First-principles data

Task: estimate the r²SCAN result for an interstitial O atom (O_{i}) in TiTaN2 (titanium tantalum nitride) (I41/amd) (H2O/H2 atmosphere at 1 bar per gas, in the absence of compound formation) (remark: not checked against measurements; the real crystal is probably full of vacancies, unlike this ideal one).
Answer: log₁₀ solubility of O (O/host atomic ratio) at 100 °C -43.8, log₁₀ solubility of O (O/host atomic ratio) at 400 °C -25.4 and log₁₀ solubility of O (O/host atomic ratio) at 800 °C -16.7